Simulation summary

Ta2WB2 [P4/mbm], (211) surface; r2SCAN meta-GGA; surface energy γ: 3.59 J/m²
Sc$_3$C$_4$ [I4/m], (001) surface; DFT (PBEsol); surface energy γ: 1.83 J/m²
SrGaC3 [P6/mmm], (0001) surface; r2SCAN meta-GGA; surface energy γ: 0.51 J/m²
CsSrAsSe4 [Pnma], (210) surface; r2SCAN+rVV10; surface energy γ: 0.26 J/m²